Computed values

[r2SCAN] amorphous Ga-Zn oxide (Ga:Zn = 5:1), O atom (bonded to 2 Ga and 1 Zn; 2.57 Å from the defect) at an O vacancy with two H 2.7 and 4.2 Å away (charge +2; as one H on metal and a hydroxyl; the missing O was bonded to 3 Ga; the metals nearest to the vacant site are Ga at 2.0 Å, Ga at 2.1 Å, Ga at 2.4 Å, Ga at 2.8 Å and Ga at 3.4 Å) (remark: not checked against measurements; a learned potential made the glass; without the cell's charged background, about 0.2 eV higher per unit of positive charge; with the core hole its sign may differ): O 1s binding energy shift without final-state effects, relative to the O average in the defect-free film = -0.03 eV, initial-state O 1s core-level shift (CLS) from the same atom's binding energy in the pristine structure = -0.10 eV
[r2SCAN] amorphous In-Ga-Zn oxide (In:Ga:Zn = 3:2:1), O atom (bonded to 2 In and 2 Ga; 3.66 Å from the defect) at an O vacancy holding one H (charge +1; as H on metal; the missing O was bonded to 1 In, 1 Ga and 1 Zn; nearest metals Ga at 1.8 Å, In at 2.1 Å, Zn at 2.3 Å, Ga at 3.1 Å and In at 3.7 Å) (remark: not checked against measurements; a learned potential made the glass; without the cell's charged background, about 0.2 eV higher per unit of positive charge; with the core hole its sign may differ): O 1s binding energy shift without final-state effects, relative to the O average in the defect-free film = 0.60 eV, initial-state O 1s core-level shift (CLS) from the same atom's binding energy in the pristine structure = 0.12 eV
[r2SCAN] amorphous In-Ga-Zn oxide (In:Ga:Zn = 2:3:1), O atom (bonded to 1 In and 2 Ga; to 2 In and 2 Ga without the defect; 2.67 Å from the defect) at interstitial H (charge +1; as a hydroxyl; nearest metals Ga at 2.5 Å, In at 2.6 Å, Zn at 2.7 Å, In at 2.8 Å and Ga at 2.8 Å) (remark: not checked against measurements; a learned potential made the glass; without the cell's charged background, about 0.2 eV higher per unit of positive charge; with the core hole its sign may differ): O 1s binding energy shift without final-state effects, relative to the O average in the defect-free film = 0.24 eV, initial-state O 1s core-level shift (CLS) from the same atom's binding energy in the pristine structure = -0.35 eV
[r2SCAN] amorphous indium-gallium oxide (2:1 In:Ga), O atom (bonded to 2 In and 2 Ga; 3.38 Å from the defect) at an O vacancy holding one H (charge -1; as H on metal; the missing O was bonded to 4 In; nearest metals In at 2.0 Å, In at 2.2 Å, In at 2.4 Å, In at 2.6 Å and Ga at 3.4 Å) (remark: not checked against measurements; a learned potential made the glass; it may ionize in a larger cell; metals trap two of the electrons, and in HSE06 such forms are almost never as stable as charge +1; includes a lasting rearrangement of the glass; without the cell's charged background, about 0.2 eV higher per unit of positive charge; with the core hole its sign may differ): O 1s binding energy shift without final-state effects, relative to the O average in the defect-free film = 0.20 eV, initial-state O 1s core-level shift (CLS) from the same atom's binding energy in the pristine structure = 0.15 eV
[r2SCAN] amorphous In-Ga-Zn-O (In:Ga:Zn = 1:4:1), O atom (bonded to 3 Ga; to 1 In and 2 Ga without the defect; 3.26 Å from the defect) at an O vacancy holding one H (charge -1; as H on metal; the missing O was bonded to 1 In, 1 Ga and 1 Zn; nearest metals Ga at 1.7 Å, In at 2.0 Å, Zn at 2.2 Å, Ga at 3.2 Å and Ga at 3.7 Å) (remark: not checked against measurements; a learned potential made the glass; metals trap two of the electrons, and in HSE06 such forms are almost never as stable as charge +1; without the cell's charged background, about 0.2 eV higher per unit of positive charge; with the core hole its sign may differ): O 1s binding energy shift without final-state effects, relative to the O average in the defect-free film = 0.13 eV, initial-state O 1s core-level shift (CLS) from the same atom's binding energy in the pristine structure = 0.29 eV
[r2SCAN] amorphous In-Ga oxide (In:Ga = 1:2), O atom (bonded to 1 In and 2 Ga; to 2 In and 1 Ga without the defect; 1.58 Å from the defect) at an O vacancy (charge +2; the missing O was bonded to 2 Ga; nearest metals Ga at 1.9 Å, Ga at 2.7 Å, Ga at 2.8 Å, In at 2.8 Å and Ga at 3.1 Å) (remark: not checked against measurements; a learned potential made the glass; without the cell's charged background, about 0.2 eV higher per unit of positive charge; with the core hole its sign may differ): O 1s binding energy shift without final-state effects, relative to the O average in the defect-free film = -0.20 eV, initial-state O 1s core-level shift (CLS) from the same atom's binding energy in the pristine structure = -0.09 eV
[r2SCAN] amorphous In-Ga-Zn-O (In:Ga:Zn = 2:1:3), O atom (bonded to 1 Ga and 3 Zn; to 4 Zn without the defect; 1.74 Å from the defect) at an O vacancy (charge +2; the missing O was bonded to 2 Ga and 1 Zn; nearest metals Ga at 1.4 Å, Zn at 2.2 Å, Ga at 2.5 Å, Zn at 2.7 Å and Zn at 2.8 Å) (remark: not checked against measurements; a learned potential made the glass; includes a lasting rearrangement of the glass; without the cell's charged background, about 0.2 eV higher per unit of positive charge; with the core hole its sign may differ): O 1s binding energy shift without final-state effects, relative to the O average in the defect-free film = 0.33 eV, initial-state O 1s core-level shift (CLS) from the same atom's binding energy in the pristine structure = 0.46 eV
[r2SCAN] amorphous In-Ga-Zn oxide (In:Ga:Zn = 5:1:6), O atom (bonded to 3 In and 1 Zn; 3.66 Å from the defect) at an O vacancy (charge 0; the missing O was bonded to 1 In, 1 Ga and 2 Zn; nearest metals Ga at 1.4 Å, Zn at 1.6 Å, Zn at 1.7 Å, In at 2.7 Å and Zn at 3.3 Å) (remark: not checked against measurements; a learned potential made the glass; with the core hole its sign may differ): O 1s binding energy shift without final-state effects, relative to the O average in the defect-free film = -0.11 eV, initial-state O 1s core-level shift (CLS) from the same atom's binding energy in the pristine structure = 0.04 eV
[r2SCAN] InGaZnO4 (amorphous, low density, 5.53 g/cm³), O atom (neighbours Ga at 1.82 Å (which has 4 O), Zn at 1.91 Å (3 O), Zn at 2.04 Å (5 O); 3.03 Å from the defect) at an O vacancy holding one H (charge -1; as H on metal; the missing O was bonded to 3 In and 1 Zn; nearest metals Zn at 2.1 Å, In at 2.3 Å, In at 2.5 Å, In at 2.5 Å and In at 2.8 Å) (remark: not checked against measurements; a learned potential made the glass; it may ionize in a larger cell; metals trap two of the electrons, and in HSE06 such forms are almost never as stable as charge +1; without the cell's charged background, about 0.2 eV higher per unit of positive charge; with the core hole its sign may differ): O 1s binding energy shift without final-state effects, relative to the O average in the defect-free film = -0.56 eV, initial-state O 1s core-level shift (CLS) from the same atom's binding energy in the pristine structure = -0.57 eV
[r2SCAN] amorphous Ga-Zn oxide (Ga:Zn = 2:1), O atom (bonded to 2 Ga and 1 Zn; 3.94 Å from the defect) at interstitial H (charge +1; as a hydroxyl; nearest metals Ga at 2.3 Å, Zn at 2.6 Å, Zn at 2.6 Å, Ga at 3.1 Å and Zn at 3.1 Å) (remark: not checked against measurements; a learned potential made the glass; without the cell's charged background, about 0.2 eV higher per unit of positive charge; with the core hole its sign may differ): O 1s binding energy shift without final-state effects, relative to the O average in the defect-free film = 0.04 eV, initial-state O 1s core-level shift (CLS) from the same atom's binding energy in the pristine structure = 0.01 eV
[r2SCAN] amorphous Ga2O3, O atom (bonded to 3 Ga; 3.92 Å from the defect) at an O vacancy holding two H (charge +2; as one H on metal and a hydroxyl; the missing O was bonded to 3 Ga; nearest metals Ga at 1.8 Å, Ga at 1.9 Å, Ga at 2.3 Å, Ga at 3.0 Å and Ga at 3.7 Å) (remark: not checked against measurements; a learned potential made the glass; without the cell's charged background, about 0.2 eV higher per unit of positive charge; with the core hole its sign may differ): O 1s binding energy shift without final-state effects, relative to the O average in the defect-free film = 0.78 eV, initial-state O 1s core-level shift (CLS) from the same atom's binding energy in the pristine structure = 0.32 eV
[r2SCAN] amorphous Ga-Zn oxide (Ga:Zn = 1:5), O atom (bonded to 1 Ga and 3 Zn; 3.29 Å from the defect) at an O vacancy (charge +2; the missing O was bonded to 1 Ga and 2 Zn; nearest metals Zn at 2.0 Å, Zn at 2.7 Å, Ga at 2.7 Å, Zn at 2.8 Å and Zn at 3.0 Å) (remark: not checked against measurements; a learned potential made the glass; includes a lasting rearrangement of the glass; without the cell's charged background, about 0.2 eV higher per unit of positive charge; with the core hole its sign may differ): O 1s binding energy shift without final-state effects, relative to the O average in the defect-free film = 0.83 eV, initial-state O 1s core-level shift (CLS) from the same atom's binding energy in the pristine structure = 0.34 eV
[r2SCAN] amorphous indium-zinc oxide (2:1 In:Zn), O atom (bonded to 3 In and 1 Zn; 3.47 Å from the defect) at interstitial H (charge -1; as a hydroxyl; nearest metals In at 2.4 Å, In at 2.5 Å, Zn at 2.6 Å, In at 2.7 Å and In at 2.8 Å) (remark: not checked against measurements; a learned potential made the glass; it may ionize in a larger cell; metals trap two of the electrons, and in HSE06 such forms are almost never as stable as charge +1; includes a lasting rearrangement of the glass; without the cell's charged background, about 0.2 eV higher per unit of positive charge; with the core hole its sign may differ): O 1s binding energy shift without final-state effects, relative to the O average in the defect-free film = -0.02 eV, initial-state O 1s core-level shift (CLS) from the same atom's binding energy in the pristine structure = -0.28 eV